We ran PBEsol on Pb₄S₇O in #1 (remark: doubtful: the cell and its end members may not have kept one structure) and found that its energy of mixing from PbO2 and PbS2 in the Pbcn structure is 4.001 meV/atom.
When Pb₄S₃O₅ in #1 is calculated with GAM (remark: doubtful: it includes the strain energy of another functional's geometry), the energy of mixing from PbO2 and PbS2 in the Pbcn structure is 271.1 meV/atom.